First-principles data

[r²SCAN] FeB-type LaSi (Pnma), (100) surface, ending in La over Si: workfunction = 2.42 eV
[r²SCAN] Sr3Ir4In4 (1 0 0) (I-43m, #217), 2 Ir termination above 2 In: workfunction = 4.51 eV
[r²SCAN] ScNi5 (10-11) (P6/mmm, #191), Ni termination above Ni and Ni: workfunction = 4.27 eV
[r²SCAN] Ni2CuZn3 (1 0 0) (P4/mmm, #123), 3 Zn termination above Ni2Cu: workfunction = 3.64 eV
[r2SCAN+rVV10] Cu2CdGeTe2Se2 (1 1 -1) (C2, #5), CuTe termination above CuSe: workfunction = 5.34 eV
[r²SCAN] HoCu4Cd (F-43m), (111) surface, ending in 3 Cu over Cd: workfunction = 4.17 eV
[r²SCAN] HoAgSn (10-10) (P63mc, #186), AgSn termination above 2 Ho: workfunction = 4.57 eV
[r²SCAN] hexagonal ErSi2 (0001), a half-occupied layer of Si termination above Er: workfunction = 4.82 eV
[r²SCAN] LaOs4B4 (P42/n), (100) surface, ending in B over B and Os: workfunction = 5.01 eV
[r²SCAN] Ta4AlGeC2 (10-11) (P-6m2, #187), Ge termination above Ta and C: workfunction = 3.92 eV
[r²SCAN] Sr5AgGa2 (I4/mcm), (001) surface, ending in half a plane of Ag over 2 Sr: workfunction = 2.74 eV
[r²SCAN] TiAl3-type TaPd3 (1 0 1), Pd termination above Ta: workfunction = 4.52 eV
[r2SCAN+rVV10] BaPd2Bi2 (P21/m), (001) surface, ending in Ba over Bi: workfunction = 2.11 eV
[r²SCAN] SrPt4Ag (1 1 0) (F-43m, #216), 2 Pt termination above SrPt2Ag: workfunction = 4.77 eV
[r²SCAN] TiV2C2 (0 0 1) (Immm, #71), Ti termination above C: workfunction = 3.17 eV
[r²SCAN] Sr2Pd3Ge (01-12) (R-3m, #166), Sr termination above 2 Pd: workfunction = 2.27 eV